transition-state theory on r2SCAN+rVV10 run on amorphous Si3N4 with surface densities of 4.3 NH2 and 4.3 NH per nm², reaction [C5H9O2]* + HfCp(NMe2)3 → NMe2* + [C5H9O2]Hf(C5H5)(NMe2)2 (HfCp(NMe2)3 = (cyclopentadienyl)tris(dimethylamido)hafnium) at a full inhibitor layer of pivalic acid (bound by tBuCOOH + NH2* → C5H9O2* + NH3; 3.4 per nm²), 1.16 nm² slab cell, gas phase at 10 Pa (remark: not checked against measurements; from a constrained structure, not a true saddle; its edge-sharing tetrahedra may be unusually reactive; one patch of a glass that a learned potential made; other bonds change too; the slab has a lower form; with estimated vibrations) finished: activation energy of the reaction from the adsorbed state, from the local Arrhenius slope at 250 °C = 6.49 eV, log10(A / s⁻¹) for the reaction from the adsorbed state at 250 °C = 11.0, decadic logarithm of the rate coefficient in s⁻¹ for reaction out of the adsorbed state at 250 °C = -51.5, log10 of the reactive uptake coefficient at 250 °C = -64.5
transition-state theory on optB88-vdW//r2SCAN+rVV10 run on amorphous Al2O3 with 7.2 OH/nm², reaction O-H* + MoOF4 → O-MoOF3* + HF at a full inhibitor layer of (dimethylamino)trimethylsilane (bound by SiMe3(NMe2) + H* → SiC3H9* + C2H7N; 2.7 per nm²), 1.11 nm² slab cell, gas phase at 10 Pa (remark: not checked against measurements; one patch of a glass that a learned potential made; the slab has a lower form; with estimated vibrations) finished: activation energy of the reaction from the adsorbed state, from the local Arrhenius slope at 400 °C = 0.91 eV, decadic logarithm of the rate coefficient in s⁻¹ for reaction out of the adsorbed state at 400 °C = 6.5, lg(k_rev/s⁻¹), T = 400 °C = 9.0, Arrhenius activation energy for desorption of the gaseous product at 400 °C = 0.24 eV, log10 of the rate coefficient for desorption of the gaseous product in s⁻¹ at 400 °C = 12.4, log10 of the reactive uptake coefficient at 400 °C = -5.5
transition-state theory on r2SCAN+rVV10 run on amorphous SiO2 with 4.1 OH/nm², reaction ethanedithiol → C2H5S2* + H* (by S-H scission, opening one of the surface's Si-O bonds; ethanedithiol = 1,2-ethanedithiol), 1.45 nm² slab cell, gas phase at 10 Pa (remark: this method missed its lab check on sticking probabilities; one patch of a glass that a learned potential made; the slab has a lower form) finished: activation energy of the reaction from the adsorbed state, from the local Arrhenius slope at 250 °C = 1.39 eV, log10(A / s⁻¹) for the reaction from the adsorbed state at 250 °C = 11.6, decadic logarithm of the rate coefficient in s⁻¹ for reaction out of the adsorbed state at 250 °C = -1.8, lg(k_rev/s⁻¹), T = 250 °C = 3.5, log10 of the forward turnover frequency in s⁻¹ at 250 °C, neglecting the reverse reaction = -6.5
transition-state theory on rev-vdW-DF2//r2SCAN+rVV10 run on bare Cu(111), reaction [C5H4N]* + Ru(dmbd)(CO)3 → [C5H4N]Ru(dmbd)(CO)2* + CO (Ru(dmbd)(CO)3 = tricarbonyl(2,3-dimethylbutadiene)ruthenium) at a full inhibitor layer of pyridine (bound by pyridine → C5H4N* + ½ H2; 4.7 per nm²), 1.48 nm² cell, gas at 10 Pa (remark: not checked against measurements; from a constrained structure, not a true saddle; with estimated vibrations) finished: activation energy of the reaction from the adsorbed state, from the local Arrhenius slope at 250 °C = 2.92 eV, decadic logarithm of the rate coefficient in s⁻¹ for reaction out of the adsorbed state at 250 °C = -17.1, log10 of the reactive uptake coefficient at 250 °C = -32.3
transition-state theory on r2SCAN+rVV10 run on hydroxylated monoclinic ZrO2 (-111) surface with a bridging OH density of 4.5 nm⁻², reaction [C4H11O3P]* + Ru(tmm)(CO)3 → [C4H11O3P]Ru(tmm)(CO)2* + CO (Ru(tmm)(CO)3 = tricarbonyl(trimethylenemethane)ruthenium) at a full inhibitor layer of butylphosphonic acid (bound by BuPO3H2 + OH* → PC4H10O3* + H2O; 4.5 per nm²), less one molecule per cell,, 1.33 nm² slab cell, gas phase at 10 Pa (remark: not checked against measurements; from a constrained structure, not a true saddle; the reference layer relaxed to a lower form; with estimated vibrations) finished: activation energy of the reaction from the adsorbed state, from the local Arrhenius slope at 250 °C = 2.40 eV, log10(A / s⁻¹) for the reaction from the adsorbed state at 250 °C = 13.2, decadic logarithm of the rate coefficient in s⁻¹ for reaction out of the adsorbed state at 250 °C = -9.9, lg(k_rev/s⁻¹), T = 250 °C = 6.8, log10 of the reactive uptake coefficient at 250 °C = -22.8
transition-state theory on rev-vdW-DF2//r2SCAN+rVV10 run on Ru(0001) (clean surface), reaction Ru(PhEt)(Et-chd) → Ru(PhEt)* + Et-chd* (Ru(PhEt)(Et-chd) = (1-ethyl-1,4-cyclohexadiene)(ethylbenzene)ruthenium) at a full inhibitor layer of ethanol (bound by EtOH → C2H5O* + ½ H2; 5.7 per nm²), less one molecule per cell,, 1.57 nm² slab cell, gas phase at 10 Pa (remark: not checked against measurements; from a constrained structure, not a true saddle; the inhibitors move aside, over an unknown barrier; the top may be a constrained point on the way into the layer; with estimated vibrations) finished: activation energy of the reaction from the adsorbed state, from the local Arrhenius slope at 250 °C = 1.93 eV, decadic logarithm of the rate coefficient in s⁻¹ for reaction out of the adsorbed state at 250 °C = -5.0, lg(k_rev/s⁻¹), T = 250 °C = 8.2, log10 of the forward turnover frequency in s⁻¹ at 250 °C, neglecting the reverse reaction = -15.8
transition-state theory on optB88-vdW//r2SCAN+rVV10 run on bare TiN(100), reaction [C4H10O3P]* + Ru(PhEt)(Et-chd) → [C4H10O3P]Ru(PhEt)* + Et-chd (Ru(PhEt)(Et-chd) = (1-ethyl-1,4-cyclohexadiene)(ethylbenzene)ruthenium) at a full inhibitor layer of butylphosphonic acid (bound by BuPO3H2 → PC4H10O3* + ½ H2; 5.6 per nm²), 1.78 nm² cell, gas at 10 Pa (remark: not checked against measurements; from a constrained structure, not a true saddle; its electronic state is in doubt; with estimated vibrations) finished: activation energy of the reaction from the adsorbed state, from the local Arrhenius slope at 250 °C = 8.91 eV, decadic logarithm of the rate coefficient in s⁻¹ for reaction out of the adsorbed state at 250 °C = -71.9
transition-state theory on optB88-vdW//r2SCAN+rVV10 run on amorphous HfO2 with 6.7 OH/nm², reaction O-H* + Ru(EtCp)2 → O-Ru(EtCp)* + EtCpH (Ru(EtCp)2 = bis(ethylcyclopentadienyl)ruthenium) at a full inhibitor layer of ethanol (bound by EtOH + OH* → C2H5O* + H2O; 5.9 per nm²), less one molecule per cell,, 1.19 nm² slab cell, gas phase at 10 Pa (remark: not checked against measurements; an unconfirmed saddle; one patch of a glass that a learned potential made; with estimated vibrations) finished: activation energy of the reaction from the adsorbed state, from the local Arrhenius slope at 250 °C = 2.48 eV, decadic logarithm of the rate coefficient in s⁻¹ for reaction out of the adsorbed state at 250 °C = -11.4, log10 of the reactive uptake coefficient at 250 °C = -22.0
transition-state theory on rev-vdW-DF2//r2SCAN+rVV10 run on bare W(110), reaction Ru(EtCp)2 → C14H17Ru* + H* (by C-H scission; Ru(EtCp)2 = bis(ethylcyclopentadienyl)ruthenium) at a full inhibitor layer of acetylacetone (enol) (bound by Hacac → C5H7O2* + ½ H2; 2.7 per nm²), less one molecule per cell,, 1.48 nm² cell, gas at 10 Pa (remark: not checked against measurements; a spectator ligand has slipped on or left its metal; with estimated vibrations) finished: activation energy of the reaction from the adsorbed state, from the local Arrhenius slope at 250 °C = 0.52 eV, decadic logarithm of the rate coefficient in s⁻¹ for reaction out of the adsorbed state at 250 °C = 8.1, lg(k_rev/s⁻¹), T = 250 °C = 4.9, log10 of the reactive uptake coefficient at 250 °C = 0.0
transition-state theory on HSE06-D3(BJ)//r2SCAN+rVV10 run on OH-covered Cu2O(100) (5.6 bridging OH per nm²), a model for native Cu oxide, reaction O-H* + Ru(cymene)(chd) → O-Ru(cymene)(chd·H)* (Ru(cymene)(chd) = (1,3-cyclohexadiene)(p-cymene)ruthenium), 1.43 nm² slab cell, gas phase at 10 Pa (remark: r2SCAN+rVV10 missed its lab check on sticking probabilities; a lower path may exist; crowded by its periodic images) finished: activation energy of the reaction from the adsorbed state, from the local Arrhenius slope at 250 °C = 1.67 eV, decadic logarithm of the rate coefficient in s⁻¹ for reaction out of the adsorbed state at 250 °C = -4.8, log10 of the forward turnover frequency in s⁻¹ at 250 °C, neglecting the reverse reaction = -6.1
transition-state theory on rev-vdW-DF2//r2SCAN+rVV10 run on Mo(110) (clean surface), reaction TiCl4 → TiCl2* + Cl* + Cl* (in which further bonds part too), 1.12 nm² slab cell, gas phase at 10 Pa (remark: this method missed its lab check on sticking probabilities; a higher saddle may lie on the way; an unconfirmed saddle; the adsorbed molecule has a nearly broken bond; the saddle may be that of another motion; with estimated vibrations) finished: activation energy of the reaction from the adsorbed state, from the local Arrhenius slope at 250 °C = 0.01 eV, decadic logarithm of the rate coefficient in s⁻¹ for reaction out of the adsorbed state at 250 °C = 12.2, log10 of the forward turnover frequency in s⁻¹ at 250 °C, neglecting the reverse reaction = 4.2
transition-state theory on ωB97M-V//r2SCAN+rVV10 run on amorphous Ta2O5 with 4.7 OH/nm², reaction O-H* + MoO2Br2 → O-MoO2Br* + HBr, 1.27 nm² slab cell, gas phase at 10 Pa (remark: r2SCAN+rVV10 missed its lab check on sticking probabilities; a lower path may exist; includes a surface proton's move; one patch of a glass that a learned potential made; the slab has a lower form; with estimated vibrations) finished: activation energy of the reaction from the adsorbed state, from the local Arrhenius slope at 250 °C = 0.59 eV, decadic logarithm of the rate coefficient in s⁻¹ for reaction out of the adsorbed state at 250 °C = 7.8
transition-state theory on HSE06-D3(BJ)//r2SCAN+rVV10 run on a-WO3 surface (4.1 OH nm⁻²) representing the native oxide of tungsten, reaction [C4H9S]* + MoCl5 → Cl* + [C4H9S]MoCl4 at a full inhibitor layer of butanethiol (bound by BuSH + OH* → C4H9S* + H2O; 4.1 per nm²), less one molecule per cell,, 1.46 nm² slab cell, gas phase at 10 Pa (remark: not checked against measurements; from a constrained structure, not a true saddle; one patch of a glass that a learned potential made; with estimated vibrations) finished: activation energy of the reaction from the adsorbed state, from the local Arrhenius slope at 400 °C = 1.24 eV, decadic logarithm of the rate coefficient in s⁻¹ for reaction out of the adsorbed state at 400 °C = 3.9, log10 of the reactive uptake coefficient at 400 °C = -2.6
transition-state theory on r2SCAN+rVV10 run on NiSi(010) (bare, space group Pnma, shortest axis b), reaction HfCl4 → HfCl3* + Cl* at a full inhibitor layer of (dimethylamino)trimethylsilane (bound by SiMe3(NMe2) → SiC5H14N* + ½ H2; 0.9 per nm²), 1.13 nm² slab cell, gas phase at 10 Pa (remark: not checked against measurements; the slab has a lower form; with estimated vibrations) finished: activation energy of the reaction from the adsorbed state, from the local Arrhenius slope at 250 °C = 0.72 eV, log10(A / s⁻¹) for the reaction from the adsorbed state at 250 °C = 13.1, decadic logarithm of the rate coefficient in s⁻¹ for reaction out of the adsorbed state at 250 °C = 6.2, lg(k_rev/s⁻¹), T = 250 °C = 7.2, log10 of the forward turnover frequency in s⁻¹ at 250 °C, neglecting the reverse reaction = 4.1